First-principles data

formula	case	theory	shortest Cd-H distance [Å]
one Cd atom on free-standing single-layer h-BN with a tetravacancy (one N and its three neighbours) having 6 H-terminated rim atoms, one H each	at its adsorption site	r2SCAN+rVV10	3.18